r2SCAN run on La₂Ag₂Au₃ (Cmcm) finished: plasma frequency = 3.19 eV, rms electron group velocity at EF = 4.19 ×10⁵ m/s, figure of merit ρ0λ = 21.5 ×10⁻¹⁶ Ω m², min. plasma freq. = 2.94 eV, maximum plasma energy ħω_p = 3.51 eV, ρλ along the most favorable axis = 17.9 ×10⁻¹⁶ Ω m²
r2SCAN run on BaPtIn (C2/m) finished: DOS at the Fermi level = 0.63 per eV per atom
HSE06 run on Na₆MnBr₆Cl₂ (Fm3̄m) finished: calculated minimum direct energy gap = 4.91 eV
r2SCAN+rVV10 run on Ag₃Pt₃Te₈ (R3̄m) finished: ε″ (interband, 0.5 eV) = 22, ε″ (interband, 0.75 eV) = 24, ε″ (interband, 1 eV) = 16, ε″ (interband, 1.25 eV) = 17, ε″ (interband, 1.5 eV) = 15, ε″ (interband, 2 eV) = 15
r2SCAN+rVV10 shifted to the HSE06 gap run on C₇H₁₅N₃O₆ (P1) finished: refractive index n (λ → ∞) = 1.60, high-frequency relative permittivity = 2.55, 589 nm refractive index = 1.61, optical birefringence (λ → ∞) = 0.133, birefringence value (Δn) at λ = 589 nm = 0.141, Abbe coefficient = 57
r2SCAN run on CeZnGa (P6₃/mmc) finished: bulk elastic modulus = 62 GPa
r2SCAN run on Ca2Ir3Ge4 (Cmce) finished: average Bader charge of Ca = 1.37 e, average Bader charge of Ir = -1.00 e, average Bader charge of Ge = 0.07 e
r2SCAN run on ferroelectric Pb₅Al₃F₁₉ finished: average QTAIM atomic volume of Pb = 20.8 Å3, average QTAIM atomic volume of Al = 3.0 Å3, average QTAIM atomic volume of F = 13.6 Å3